Task: estimate the r²SCAN+rVV10//rev-vdW-DF2 result for oxygen adatom on Si-terminated TaSi2(10-12) bearing 5.9 preadsorbed oxygen atoms per square nanometre (cell cross-section 1.53 nm^2) (remark: the same calculation in rev-vdW-DF2 missed its lab check on clean surfaces; the surface itself rearranges).
Answer: formation energy relative to H2O(g) and H2(g) -1.98 eV and adsorption energy relative to that on the clean surface (positive = destabilized) -0.48 eV

Q: What does rev-vdW-DF2 give for CH3CHOH* on tmm-precovered Ru(0001) (2.9 tmm/nm²) (1.02 nm² cell, tmm: trimethylenemethane) (remark: this method missed its lab check on clean surfaces)?
A: The energy of formation from CH4(g), H2O(g) and H2(g) is 2.25 eV and the adsorption energy relative to that on the clean surface (positive = destabilized) is 1.02 eV.

Q: What does r²SCAN+rVV10//rev-vdW-DF2 give for atomic H adsorbed on Si-terminated tetragonal WSi2(112) precovered with 14.5 Si per nm² (1.24 nm² cell) (remark: the same calculation in rev-vdW-DF2 missed its lab check on clean surfaces; the surface itself rearranges; the search may have missed a lower arrangement of the layer)?
A: The formation energy relative to H2(g) is -0.79 eV and the adsorption energy relative to that on the clean surface (positive = destabilized) is -0.10 eV.

Task: estimate the rev-vdW-DF2 result for Pt(111) with adsorbed CH3N(CH)CH2 (remark: this method missed its lab check).
Answer: energy of formation from CH4(g), NH3(g) and H2(g) 2.21 eV

Task: estimate the RPBE//rev-vdW-DF2 result for Hf(CH3O)(MeCp)(CH3) adsorbed on Si-terminated HfSi(210) (axes b < c < a) (remark: the same calculation in rev-vdW-DF2 missed its lab check).
Answer: energy of formation from Hf(s), CH4(g), H2O(g) and H2(g) 6.28 eV

Q: What does HISS give for substitutional Ga on an Hf site near the amorphous HfO2/amorphous InGa3Zn2O8 interface (1.7 Å into the amorphous HfO2 from interface 1, at a site bonded to 5 O, Fermi level at the VBM of amorphous InGa3Zn2O8, against α-Ga and hcp Hf) (remark: one site in one model; a hybrid's energy for a metal is a doubtful reference; not checked against measurements)?
A: The formation energy (q = 0) is 7.27 eV and the formation energy (q = -1) is 8.87 eV.

Q: What does RPBE//rev-vdW-DF2 give for AlH(hfac) adsorbed on Al/Cu-terminated θ-CuAl2(101) (hfac: hexafluoroacetylacetonate) (remark: the same calculation in rev-vdW-DF2 missed its lab check)?
A: The E_form (ref. Al(s), H2O(g), CH4(g), HF(g), H2(g)) is 9.97 eV.

Q: What does r2SCAN give for substitutional N on an O site near the amorphous Al2O3/amorphous In3GaZn2O8 interface (0.1 Å into the amorphous In3GaZn2O8 from interface 1, at a site bonded to 1 Al + 1 Ga + 1 In, Fermi level at the VBM of amorphous In3GaZn2O8, against N2 molecules and O2 molecules) (remark: one site in one model; includes a wider rearrangement of the stack; its depth differs with its charge; not checked against measurements)?
A: The formation energy (q = +2) is 2.78 eV.